Calculated properties

With HSE06, we obtain for Si-site Fe (Fe_Si) in zinc-blende Ge0.5Si0.5 (ordered model, charge -2, 4 unpaired electrons) (remark: its small supercell probably lowers the symmetry) a Fe-Ge bond length (4 nearest Ge atoms) of 2.40 Å and a Fe–Ge bond-stretching force constant (4 nearest Ge neighbours) of 7.3 eV/Å².